DFT results

LDA predicts that C7 Si6 Ta1 (space group R3m) has a DOS near EF (about ±0.4 eV) of 0.164 states/eV per atom.
LDA+U gives Cl substituting for O in Cd1 Cu2 O4 (space group I41/a) (1 out of 16) a calculated energy gap between occupied and unoccupied states of 0.000 eV.
DD-RSH-CAM predicts that Cu substituting for Cd (site 2 of 2) in Mg3Cd2HgS6 (space group Cm) (1 in 6) (remark: doubtful) has a calculated largest energy gap near the Fermi level of 3.109 eV and a calculated energy gap between occupied and unoccupied states of 3.109 eV.
PBEsol predicts that a neutral Pd vacancy in Ba8Pd3Cu (space group R-3m) (24-atom cell, from the pure elements) has a defect formation energy of 1.09 eV.
HSE06 predicts that Ag3 Ni3 Sn2 (space group R-3m) (remark: doubtful: it includes the strain energy of another functional's geometry) has a formation energy of -0.03 eV per atom.
HSE06 predicts that Au substituting for Ni in CoNiCuAl3 (space group P4mm) (1 in 4) (remark: doubtful) has a substitutional energy of 0.96 eV.
r²SCAN predicts that the (11-20) surface of Co1 Pd3 (space group R-3m) (6.7 Å thick film) (remark: doubtful: it includes the strain energy of another functional's geometry) has a specific surface energy of 1.74 J/m².
r²SCAN+D4 gives the (010) surface of SrBiO2Cl (space group P21/m) (4.2 Å film) a specific surface energy of 0.56 J/m².
HSE06 predicts that Bi substituting for Te (next to 1 Au and 2 Ga) in Au1 Ga5 Te8 (space group P-42m) (x_Bi = 12.5%) has a calculated energy gap between occupied and unoccupied states of 0.000 eV.
PBEsol predicts that Co1 Fe1 Ni1 Ru1 (space group Fmmm) has a formation energy of 0.08 eV per atom.
HSE06 predicts that Cr substituting for Si in β-yttrium pyrosilicate (x_Cr = 16.7%) has a calculated largest energy gap near the Fermi level of 4.117 eV, a calculated energy gap between occupied and unoccupied states of 4.117 eV, a total spin magnetic moment of the cell of 2 μ_B and a largest local magnetic moment (spin contribution) of 1.619 μ_B.
r²SCAN predicts that the (11-20) surface of V4N2PAs (space group P-6m2) (4.5 Å film) has a DOS near EF (about ±0.2 eV) of 0.680 states/eV per atom.
r²SCAN+SOC predicts that the (100) surface of Cu1 Pd2 Sc1 (space group I4/mmm) (6.0 Å thick film) has a specific surface energy of 1.71 J/m².
HSEsol predicts that Ga substituting for Zn in AgZn4In (space group F-43m) (1 in 16) (remark: doubtful) has a DOS near EF (about ±0.4 eV) of 0.260 states/eV per atom.
PET-OMat-S (machine-learned potential) predicts that a neutral vacant Mo site (next to 1 Co, 10 Mo and 3 Ti) in Co1 Mo6 Ti1 (space group C2/m) (vs. pure elements, 24 atoms/cell) has a defect formation energy of 3.10 eV.
PET-MAD-S 1.6 (machine-learned potential) gives Cd substituting for Si in ditantalum silicide (Ta2Si) (space group I4/mcm) (1 out of 8) a substitutional energy of 3.77 eV.
PBEsol gives Te substituting for As in Al1 As1 B3 P3 (space group Pm) (1 out of 8) a calculated energy gap between occupied and unoccupied states of 0.000 eV.
HSE06 predicts that the (001) surface of Ag1 Au8 Pd2 (space group C2/m) (12.3 Å thick film) (remark: doubtful: it includes the strain energy of another functional's geometry) has a specific surface energy of 1.22 J/m².
r²SCAN predicts that the (100) surface of As2 Ga3 In2 Sb3 (space group Imm2) (4.3 Å thick film) has a specific surface energy of 0.44 J/m².
r²SCAN+rVV10 gives a freestanding sheet of Ni1 S3 Sn1 Ti1 (space group P21/m) (3-layer-thick film) a cleavage energy of 0.67 J/m².
r²SCAN gives neutral Mg on the Si site in Mg2 Rh2 Si1 (space group P4/mbm) (vs. pure elements, 40 atoms/cell) a defect formation energy of 1.23 eV.
r²SCAN gives Rh5 W1 (space group Amm2) a formation energy of -0.14 eV per atom.
HSEsol gives nickel metavanadate (NiV2O6) (space group Amm2) a total magnetic moment per atom of 0.22 Bohr magnetons per atom.
PBEsol gives the (010) surface of ordered Sn0.25Si0.25Ge0.5 (space group Imm2) (13.6 Å thick hydrogen-passivated film) an E_surf with the bulk solid and H2 molecules as reference states of 0.364 J/m².
vdW-DF-cx predicts that a slab cut parallel to the (11-20) plane of Si2 Ta1 Ti1 (t_film ≈ 7 Å, surface ∥ parent {110}_cubic) has a DOS near EF (about ±0.2 eV) of 0.770 states/eV per atom.
MS-PBEl predicts that Mo substituting for Ti in Au4 Pd2 Ti1 (space group C2/m) (1 out of 4) (remark: doubtful: it includes the strain energy of another functional's geometry) has a substitutional energy of 2.47 eV.
rev-vdW-DF2 gives BiSbSeTe2 (space group Cm) an average volume per atom of 31.7 Å³ per atom.
MS-B86bl predicts that the (110) surface of O1 Sr2 Te1 (space group Cmcm) (4.1 Å thick film) (remark: doubtful: it includes the strain energy of another functional's geometry) has a specific surface energy of 0.43 J/m².
PET-MAD-S 1.6 (machine-learned potential) gives C3 Hf1 Nb1 W1 (space group P3m1) an elastic modulus C44 of 202.7 GPa, a ν_VRH of 0.255, a vL (polycrystal) of 6.332 km s⁻¹, a transverse wave speed cT in a polycrystalline solid of 3.631 km s⁻¹ and a θD^el of 535.5 K.
PBEsol predicts that neutral Au on the Ag site (site 3 of 3) in Ag5 Au1 Zn6 (space group P-1) (calculated in a cell of 24 atoms) has a maximum displacement of a host atom from its unrelaxed position of 0.082 Å.
HSE06 gives Cd substituting for Hg (site 5 of 5) in ordered HgSe0.2Te0.8 (space group Cm) (1 out of 15) (remark: doubtful: it includes the strain energy of another functional's geometry) a substitutional energy of -0.59 eV.
r²SCAN gives Ag1 Al3 In2 Se8 (space group P-4) an incompressibility of 34 GPa.